Computed values

Formula & Space group & Theory & Average volume per atom [Å³/atom] \\
\hline
NbV$_{3}$ & No. 225 & BLYP & 15.3 \\